Simulation summary

DFT-r2SCAN predicts that F diffusion along the coincidence interface of Rh(111) with Ti-terminated TiN(111) (matched at 16:13 surface cells, rotated by 13.9°, TiN strained by -0.4% and -0.4%) (remark: this method missed its lab check; an idealized interface) has a ΔE$_{sub}$ of F relative to the most stable F state there of 0.07 eV, an excess energy of the F_Rh–V_Rh defect complex over the most favorable F state there of 0.78 eV and an excess energy of F on an interstitial site over the most favorable F configuration there of 0.00 eV. DFT-r2SCAN predicts that diffusive transport of fluorine along the Σ3[1-10](112) symmetric tilt GB in molybdenum (bcc) (remark: this method missed its lab check) has a ΔE$_{sub}$ of F relative to the most stable F state there of 0.22 eV and an excess energy of F on an interstitial site over the most favorable F configuration there of 0.00 eV. DFT-PBEsol gives diffusion of F along the Mo(110)–TiN(111) coincidence boundary, TiN being Ti-terminated (14:13 coincidence cell, rotation angle 0.8°, TiN strained by 0.2% and -2.7%) (remark: the same calculation in r2SCAN missed its lab check; an idealized interface) a ΔE$_{sub}$ of F relative to the most stable F state there of 1.20 eV and an excess energy of F on an interstitial site over the most favorable F configuration there of 0.00 eV.